Simulation summary

[HSE] MgO [Fm-3m], S migration by the vacancy mechanism, path: the lowest for long-range travel, on O's site, paired with a vacancy of O, charge 0 (remark: a rival form or path lies close; not checked against measurements): migration volume (positive if pressure raises the barrier) = 8.4 Å3, biaxial strain sensitivity of the activation energy for migration, (001) plane, tension positive, signed minimum over orientations = -193 meV/%, maximum ∂Em/∂ε_biax over orientations, (001) plane, tensile strain positive = -82 meV/%, minimum strain derivative of the migration barrier over orientations, uniaxial stress along [110] (tensile strain positive) = -206 meV/%, maximum strain derivative of the migration barrier over orientations, uniaxial stress along [110] (tensile strain positive) = 22 meV/%
[HSE] tetragonal hafnium orthosilicate [#141], interstitial Ag (Ag_i) diffusion, path: the lowest for long-range travel along one line, charge 0 (remark: a rival form or path lies close; not checked against measurements): migration volume (positive if pressure raises the barrier) = -0.8 Å3